First-principles data

crystal; case; method; remark; result
amorphous In-Zn oxide (In:Zn = 2:1); O atom (bonded to 2 In and 2 Zn at 1.99 to 2.20 Å), defect-free, quenched sample 5; r²SCAN; "such values missed their lab check; a learned potential made the glass"; "quadrupole coupling C_Q of ¹⁷O 3.89 MHz; field-gradient asymmetry η 0.15"
amorphous ternary oxide containing indium and zinc in a mole ratio of 1 to 5; "O atom (bonded to 2 In and 1 Zn; 3.94 Å from the defect) at interstitial H (charge -1; as a hydroxyl; nearest metals Zn at 2.4 Å, Zn at 2.4 Å, In at 2.6 Å, Zn at 2.7 Å and In at 2.9 Å)"; HSE06 on r²SCAN geometries; "such values missed their lab check; a learned potential made the glass; it may ionize in a larger cell; metals trap two of the electrons, and in HSE06 such forms are almost never as stable as charge +1"; quadrupole coupling C_Q of ¹⁷O 4.89 MHz
amorphous Ga-Zn oxide (Ga:Zn = 2:1); O atom (bonded to 2 Ga and 1 Zn at 1.84 to 1.99 Å) (the higher in coupling of 2 such), defect-free, quenched sample 4; r²SCAN; "such values missed their lab check; a learned potential made the glass"; "quadrupole coupling C_Q of ¹⁷O 5.12 MHz; field-gradient asymmetry η 0.71"
amorphous indium gallium zinc oxide with an atomic ratio of In:Ga:Zn = 3:2:1; "O atom (bonded to 4 In; 2.76 Å from the defect) at an O vacancy with one H 6.8 Å away (charge +1; as H on metal; the missing O was bonded to 2 In, 1 Ga and 1 Zn; the metals nearest to the vacant site are Zn at 1.9 Å, In at 1.9 Å, Ga at 2.3 Å, In at 2.5 Å and In at 3.4 Å)"; HSE06 on r²SCAN geometries; "such values missed their lab check; a learned potential made the glass; includes a lasting rearrangement of the glass"; quadrupole coupling C_Q of ¹⁷O 2.43 MHz
amorphous In-Ga oxide (In:Ga = 1:5); "O atom (bonded to 1 In and 2 Ga; 3.82 Å from the defect) at interstitial H (charge +1; as a hydroxyl; nearest metals Ga at 2.5 Å, In at 2.6 Å, Ga at 2.6 Å, In at 2.6 Å and Ga at 2.7 Å)"; r²SCAN; "such values missed their lab check; a learned potential made the glass"; "quadrupole coupling C_Q of ¹⁷O 5.98 MHz; field-gradient asymmetry η 0.11"
amorphous ternary oxide containing gallium and zinc in a mole ratio of 1 to 2; O atom (bonded to 1 Ga and 2 Zn at 1.82 to 1.95 Å), defect-free quenched configuration #3; HSE06 on r²SCAN geometries; "such values missed their lab check; a learned potential made the glass"; quadrupole coupling C_Q of ¹⁷O 5.58 MHz
amorphous indium gallium zinc oxide with an atomic ratio of In:Ga:Zn = 2:3:1; "O atom (bonded to 1 In, 1 Ga and 2 Zn; 3.26 Å from the defect) at an O vacancy (charge 0; the missing O was bonded to 1 In, 1 Ga and 1 Zn; nearest metals In at 1.8 Å, Ga at 2.0 Å, Zn at 2.2 Å, In at 3.3 Å and In at 3.5 Å)"; r²SCAN; "such values missed their lab check; a learned potential made the glass; includes a lasting rearrangement of the glass"; "quadrupole coupling C_Q of ¹⁷O -2.88 MHz; field-gradient asymmetry η 0.74"
amorphous In-Zn oxide (In:Zn = 5:1); "O atom (bonded to 2 In and 2 Zn; 2.80 Å from the defect) at interstitial H (charge -1; as H on metal; nearest metals In at 1.9 Å, In at 1.9 Å, In at 3.2 Å, In at 3.2 Å and In at 3.5 Å)"; HSE06 on r²SCAN geometries; "such values missed their lab check; a learned potential made the glass; usually not the lowest form at this charge; includes a lasting rearrangement of the glass"; quadrupole coupling C_Q of ¹⁷O -2.13 MHz